Simulation summary

When O at the coincidence interface of Ru(0001) with TiN(001) (most stable site, one solute atom per 1.01 nm², matched at 16:11 surface cells, rotated by 4.3°, TiN strained by 3.1% and -0.2%) is calculated with DFT-r2SCAN (remark: an idealized interface, with no sites tried inside the TiN), the shortest O-Ti distance from the solute is 1.88 Å, the shortest O-Ru distance from the solute is 2.04 Å, the shortest O-N distance from the solute is 2.59 Å, the Bader charge of the O solute is -1.07 e and the Voronoi volume of the O solute is 12.2 Å³.